How well do first-principles methods describe UNi2Ge2 (I4/mmm)?

Lattice constant c
- calculated, PBEsol: 9.589 Å
- expt.: 9.478 Å (ThCr2Si2 type)